{"formula": "Nb2CoAl3", "sg": "P63/mmc", "case": "(10-10) surface, 4.4 Å film", "xc": "PBEsol+SOC", "total magnetic moment per atom [μB per atom]": 0.11}
{"formula": "MnGeO3", "sg": "C2/c", "case": "(001) surface, 10.3 Å film", "xc": "HISS", "remark": "not the ground state", "total magnetic moment per atom [μB per atom]": 1.00}
{"formula": "Cs2RbFeF6", "sg": "Fm-3m", "case": "(110) facet, thickness t = 6.5 Å", "xc": "PBEsol+SOC", "total magnetic moment per atom [μB per atom]": 0.50}
{"formula": "Ba2VS4", "sg": "I4/mmm", "xc": "r2SCAN", "total magnetic moment per atom [μB per atom]": 0.14}
{"formula": "TaCo4Al3", "sg": "I4/mmm", "case": "(100) facet, thickness t = 10.2 Å", "xc": "r²SCAN+rVV10", "total magnetic moment per atom [μB per atom]": 0.34}
{"formula": "Ti2FeAl3", "sg": "P63/mmc", "case": "(10-10) surface, 4.4 Å film", "xc": "HSE06", "total magnetic moment per atom [μB per atom]": 0.81}
{"formula": "TaV2Mn3", "sg": "P4/mmm", "case": "(110) surface, 8.2 Å film", "xc": "r²SCAN+rVV10", "remark": "doubtful", "total magnetic moment per atom [μB per atom]": 0.40}
{"formula": "TaCo2Ga", "sg": "Fm-3m", "xc": "WC", "total magnetic moment per atom [μB per atom]": 0.49}
{"formula": "EuCo2Si2", "sg": "I4/mmm", "xc": "r2SCAN", "total magnetic moment per atom [μB per atom]": 1.38}
{"formula": "VO2", "sg": "P-1", "case": "(010) surface, 5.0 Å film", "xc": "HSE06", "total magnetic moment per atom [μB per atom]": 0.33}
{"formula": "Fe3Ga2", "sg": "R-3m", "case": "(10-11) facet, thickness t = 10.1 Å", "xc": "HSE12", "total magnetic moment per atom [μB per atom]": 1.69}
{"formula": "MnAl2Ge", "case": "(001)-oriented slab, about 8 Å thick, orientation given in the ordered crystal's axes, with thallium in place of the outermost aluminum", "xc": "LDA", "total magnetic moment per atom [μB per atom]": 0.54}
{"formula": "TaFePt2", "sg": "I4/mmm", "case": "(100) facet, thickness t = 5.7 Å", "xc": "v2-sregTM", "total magnetic moment per atom [μB per atom]": 0.63}
{"formula": "Nb2VSe4", "sg": "C2/m", "case": "(010) facet, thickness t = 8.6 Å", "xc": "BEEF-vdW", "remark": "not the ground state", "total magnetic moment per atom [μB per atom]": 0.40}
{"formula": "NbCo2", "sg": "P6_3/mmc", "xc": "HSE06", "total magnetic moment per atom [μB per atom]": 1.44}
{"formula": "CoNi5", "sg": "Cmmm", "xc": "HSEsol", "total magnetic moment per atom [μB per atom]": 0.99}